Simulation summary

Formula, Symmetry, Functional, Theoretical energy gap [eV]
TaSi5C6, P3m1, HSE06, 0.00